First-principles data

reaction Ru(chd)* → Ru(cyclo[CH2CHCHCHCHCH])* + H* on Ru(10-15), chd: 1,3-cyclohexadiene
functional: harmonic transition-state theory on rev-vdW-DF2
remark: this method missed its lab check on barriers
log10 of the forward rate constant in s⁻¹ (200 °C): 10.6
log10 of the forward rate constant in s⁻¹ (300 °C): 11.0
log10 of the forward rate constant in s⁻¹ (400 °C): 11.3
log10 of the backward rate constant in s⁻¹ (300 °C, per site at unit coverages): 6.3